{"formula": "amorphous SiO2 with 4.1 OH per nm²", "case": "reaction O-H* + ZrCl4 → O-ZrCl3* + HCl at a full inhibitor layer of (dimethylamino)trimethylsilane (bound by SiMe3(NMe2) + H* → SiC3H9* + C2H7N; 2.8 per nm²), less one molecule per cell,, 1.45 nm² cell, gas at 10 Pa", "xc": "transition-state theory on optB88-vdW//r2SCAN+rVV10", "remark": "not checked against measurements; one patch of a glass that a learned potential made; the slab has a lower form; with estimated vibrations", "Arrhenius activation energy for reaction from the adsorbed state (250 °C) [eV]": 0.62, "log k (base 10, k in s⁻¹) for the surface reaction from the adsorbed state at 250 °C": 7.2, "log10 of the reverse rate constant in s⁻¹ at 250 °C": 10.8, "Arrhenius-form activation energy for release of the gaseous product from the surface at 250 °C [eV]": 0.40, "log10 k in s⁻¹ for the product desorption step at 250 °C": 11.7, "log10 of the reactive uptake coefficient at 250 °C": -0.7}
{"formula": "a-Si₃N₄ with 4.3 NH₂/nm² and 4.3 NH/nm²", "case": "reaction N-H* + WF6 → N-WF5* + HF at a full inhibitor layer of acetylacetone (enol) (bound by Hacac + NH2* → C5H7O2* + NH3; 3.4 per nm²), less one molecule per cell,, 1.16 nm² supercell, gas pressure 10 Pa", "xc": "transition-state theory on r2SCAN+rVV10", "remark": "not checked against measurements; from a constrained structure, not a true saddle; its edge-sharing tetrahedra may be unusually reactive; one patch of a glass that a learned potential made; the slab has a lower form; with estimated vibrations", "Arrhenius activation energy for reaction from the adsorbed state (400 °C) [eV]": 1.35, "log10 A (s⁻¹), reaction from the adsorbed state, 400 °C": 12.7, "log k (base 10, k in s⁻¹) for the surface reaction from the adsorbed state at 400 °C": 2.5, "log10 of the reverse rate constant in s⁻¹ at 400 °C": 12.9, "log10 of the reactive uptake coefficient at 400 °C": -10.6}